TaWO₅ [C2/c] by DFT-HSE06 => calculated least direct gap 1.58 eV
LiZnPS₄ [I4̄] by DFT-r2SCAN => formation energy -0.79 eV per atom
Ca₂BN₂Cl [Pnma] by DFT-r2SCAN => bulk modulus 67 GPa
TlO(OH) [Pmn2₁] by DFT-HSE06 => bulk modulus in HSE06 104.1 GPa, shear modulus in HSE06 37 GPa, Young's modulus in HSE06 99 GPa
LaGe [Pnma] by the RPA on formation and cohesion (on r²SCAN's orbitals) => formation energy by the RPA -0.88 eV per atom
1T-VSe2 [P-3m1] by r²SCAN+rVV10 (remark: the magnetic order is undecided) => net magnetic moment 0.36 μB per atom
SnIrTe [P2₁/c] by DFT-r2SCAN => bulk modulus 115 GPa
YCu₄Al [Cmmm] by DFT-r2SCAN => volume 15.1 Å³ per atom